Formula & System & Functional & Remark & Result \\
\hline
H2 adsorbed on bare β-Ga2O3(010) & coverage 0.73 per nm², reacted: split into H (on Ga) and H (on O), 1 H-H bond opened & rev-vdW-DF2//r2SCAN+rVV10 & the surface is metastable, as it has a lower form; other products may be lower & adsorption energy of the reacted state relative to the gas-phase molecule (negative if exothermic) -0.90 eV \\
gas-phase dissociation WCp(CO)(NO)⁻ → W(CO)(NO) + Cp⁻ & - & ωB97M-V//ωB97X-D3(BJ) & not checked against measurements; the double hybrid and the other functionals disagree & energy of dissociation at 0 K 5.02 eV \\
free-standing monolayer SnO & - & r2SCAN+rVV10 & such values missed their lab check & valence-band-maximum energy with respect to the vacuum level -5.85 eV \\
clean Si(001)-(2×1) with one Sb substituted at the closest like top-layer site that is not bonded to the reaction site & reaction GeH4(g) → GeH3* + H* (dissociative adsorption) at the two atoms of one dimer (bare Si and bare Si), 2.36 nm² supercell & r2SCAN+rVV10 & - & d(Ge–Si) at the TS (bond formed) 2.98 Å; d(H–Si) at the TS (bond formed) 1.60 Å; transition-state interatomic distance of the Ge–H bond broken in the reaction 1.81 Å; lower bound on the imaginary mode frequency at the first-order saddle point 230 cm⁻¹ \\